Formula  Symmetry  Case  Method  Remark  Formation enthalpy [eV/atom]  expt.
cubic Ti₃Hg  Pm3̄m  -  DFT-PBE  doubtful: it includes the strain energy of another functional's geometry  0.00  -
trigonal CdPbSe₂  P3m1  -  TPSS  doubtful: it includes the strain energy of another functional's geometry  -0.46  -
ε-NbN  P6₃/mmc  P63/mmc symmetry prior to optimization  DFT-PBEsol  -  -1.37  NbN (phase not stated): formation enthalpy = -56.2 kcal/mol (298 K)
trigonal TiSiC₂  P3m1  -  DFT-PBE  doubtful: it includes the strain energy of another functional's geometry  -0.13  -